Simulation summary

YSe2 (space group P4/nmm, #129)
functional: r²SCAN
bulk modulus: 82 GPa

V2GeAs (space group P21/m, #11)
functional: r²SCAN
energy of formation: -0.40 eV/atom

LaPd6Sn (space group P4/mmm, #123)
functional: r²SCAN
bulk modulus: 138 GPa

ThSn2S4 (space group P2/c, #13), neutral S vacancy (V(S)), S-rich regime
functional: HSE06+D3
defect formation energy: 2.62 eV

TaNb2O3 (space group P4/mmm), (100) surface
functional: PBEsol
surface energy: 1.79 J/m2

ordered Ba2AgAsSe0.5S0.5 (space group P-3m1, #164)
functional: r²SCAN+rVV10
density: 5.66 g/cm³
energy above competing phases: 4 meV/atom
cohesive energy: 4.25 eV/atom

beta-Li5AlO4(011) surface
functional: r²SCAN
surface energy: 0.91 J/m2

ordered Sn0.25Ge0.5Si0.25 (space group R3, #146)
functional: HSE06
calculated least direct gap: 0.29 eV
calculated band gap with spin-orbit coupling: 0.19 eV
density: 5.06 g/cm³
energy above competing phases: 262 meV/atom

PbTe2O7 (space group P212121, #19)
functional: r²SCAN+U
energy of formation: -1.14 eV/atom

CsCa3O (space group Amm2, #38)
functional: r²SCAN
calculated band gap: 0.00 eV

Cs3ScBr6 (space group R-3c, #167)
functional: r²SCAN+rVV10
hole self-trapping energy: 0.78 eV
depth of the self-trapped hole's level: 2.24 eV

Li2CaSiO4 (space group I-42m)
functional: PBEsol, at the ground state's structure
estimated depth of Ce³⁺'s 5d level below the conduction band: 1.45 eV